## tetragonal Y2Ni3PtSi4 (space group P-4m2, #115)
r2SCAN results
magnetisation: 0.046 T
spin polarisation at Fermi level: -4 %

## rhombohedral SrFe12B6 (space group R-3m, #166)
r2SCAN results
magnetisation: 1.51 T
spin polarisation at Fermi level: -26 %

## rhombohedral CsMgMn2I8 (space group R-3, #148)
r2SCAN+U+rVV10 results
magnetisation: 0.22 T
spin polarisation at Fermi level: 100 %

## monoclinic KAm2F8 (space group C2/m, #12)
r2SCAN results
magnetisation: 0.77 T
spin polarisation at Fermi level: 100 %

## monoclinic NaLiRhO3 (space group C2/m, #12)
r2SCAN results
magnetisation: 0.19 T
spin polarisation at Fermi level: -100 %

## cubic HfZrCoCu (space group F-43m, #216)
r2SCAN results
magnetisation: 0.069 T
spin polarisation at Fermi level: 14 %

## rhombohedral Y3Co7Cu2 (space group R-3m, #166)
r2SCAN results
magnetisation: 0.57 T
spin polarisation at Fermi level: -19 %

## orthorhombic Co5CuAl6 (space group Cmmm, #65)
r2SCAN results
magnetisation: 0.004 T
spin polarisation at Fermi level: -14 %